* isolated Bi adatom on Rh(111): RPBE (remark: the same calculation in r2SCAN+rVV10 missed its lab check on metal adatoms) adsorption energy from the free atom (negative if bound) -3.630 eV